First-principles data

monoclinic AlAuS2 (0 0 1) surface (C2/c), film thickness 11.7 Å by HSE12s -> theoretical electronic band gap 2.56 eV
tetragonal MnRbP (P4/nmm) by HSE12s -> magnetic moment 1.49 μB/atom